Simulation summary

orthorhombic BaPd₂Al₅(010) surface in Immm, 18.3 Å slab; r2SCAN; mean density of states in a window of roughly ±0.2 eV centred on EF 0.359 states/eV per atom
tetragonal Zr₂AgAl₂(100) surface in P4/mbm, 16.6 Å slab; vdW-DF3-opt2; mean density of states in a window of roughly ±0.2 eV centred on EF 0.619 states/eV per atom
rhombohedral Pt₃Zn₂(101̄1) surface in R3̄m, 9.7 Å slab; r²SCAN+SOC; mean density of states in a window of roughly ±0.2 eV centred on EF 0.531 states/eV per atom
monoclinic LaYFe₂CGe₂ in Cm; HSE06; mean density of states in a window of roughly ±0.2 eV centred on EF 0.324 states/eV per atom
Zr6AlN in R-3, (11-20) surface, 12.6 Å film; vdW-DF-C09; mean density of states in a window of roughly ±0.2 eV centred on EF 1.088 states/eV per atom
Y₂GeAs, (010)-cut slab, ~11 Å thick, indexed on the ordered crystal's axes; PBEsol; mean density of states in a window of roughly ±0.2 eV centred on EF 0.480 states/eV per atom
monoclinic MoPAs(110) surface in C2/m, 8.9 Å slab; HSE06; mean density of states in a window of roughly ±0.2 eV centred on EF 0.343 states/eV per atom
tetragonal SrRuGe₃(100) surface in I4mm, 13.3 Å slab; r2SCAN; mean density of states in a window of roughly ±0.2 eV centred on EF 0.538 states/eV per atom
cubic Sr₂P(001) surface in Fd3̄m, 9.3 Å slab; r2SCAN; mean density of states in a window of roughly ±0.2 eV centred on EF 0.559 states/eV per atom
rhombohedral SrIrNiZn(112̄0) surface in R3m, 8.4 Å slab; HSEsol; mean density of states in a window of roughly ±0.2 eV centred on EF 0.445 states/eV per atom
La4YCu5 in P4/mmm, (110) surface, 5.0 Å film; HSEsol; mean density of states in a window of roughly ±0.2 eV centred on EF 0.897 states/eV per atom
BaY2O2 in I4/mmm, (100) surface, 7.9 Å film; r²SCAN+rVV10; mean density of states in a window of roughly ±0.2 eV centred on EF 0.747 states/eV per atom
orthorhombic RuCo₄Ni(110) surface in Amm2, 6.4 Å slab; r2SCAN; mean density of states in a window of roughly ±0.2 eV centred on EF 0.865 states/eV per atom; spin polarization near EF -56.03 %; largest atomic spin magnetic moment 2.195 μ_B
Sc3AsTe in P21/m, (010) surface, 7.9 Å film; LDA; mean density of states in a window of roughly ±0.2 eV centred on EF 1.044 states/eV per atom
monoclinic Hf₂NiSi₂(010) surface in C2/m, 7.7 Å slab; r²SCAN+rVV10; mean density of states in a window of roughly ±0.2 eV centred on EF 0.635 states/eV per atom
trigonal BaCaPt₂Ga₂(112̄0) surface in P3̄m1, 8.8 Å slab; vdW-DF; mean density of states in a window of roughly ±0.2 eV centred on EF 0.533 states/eV per atom
hexagonal Mg₃RhCu₂In₃(101̄0) surface in P6̄2m, 13.1 Å slab; BLYP (remark: doubtful); mean density of states in a window of roughly ±0.2 eV centred on EF 0.373 states/eV per atom
Fe2PtNi in I-4m2; TM; mean density of states in a window of roughly ±0.2 eV centred on EF 0.830 states/eV per atom; average Fermi velocity 3.173 10⁵ m/s; spin polarization near EF -62.30 %; largest atomic spin magnetic moment 2.816 μ_B
orthorhombic Sc₃GaO(110) surface in Cmcm, 12.7 Å slab; r2SCAN; mean density of states in a window of roughly ±0.2 eV centred on EF 0.755 states/eV per atom
orthorhombic ZrIrP(100) surface in Pnma, 9.7 Å slab; optB88-vdW; mean density of states in a window of roughly ±0.2 eV centred on EF 0.438 states/eV per atom
hexagonal Mg₂PtSn(112̄0) surface in P6₃/mmc, 11.5 Å slab; LDA (remark: doubtful); mean density of states in a window of roughly ±0.2 eV centred on EF 0.263 states/eV per atom
tetragonal LuCo₂Ge₂(100) surface in I4/mmm, 7.7 Å slab; r²SCAN+rVV10; mean density of states in a window of roughly ±0.2 eV centred on EF 0.726 states/eV per atom
tetragonal Y₃CuZn₂(101) surface in P4/mmm, 13.2 Å slab; r²SCAN+D3(BJ)-ATM; mean density of states in a window of roughly ±0.2 eV centred on EF 0.806 states/eV per atom
Sc3NiGa3Ge2 in P-62m, (10-10) surface, 22.9 Å film; r2SCAN; mean density of states in a window of roughly ±0.2 eV centred on EF 0.418 states/eV per atom